DFT results

W3Si8N14 (P-6m2) by r2SCAN → net spin moment 0.00 μB per atom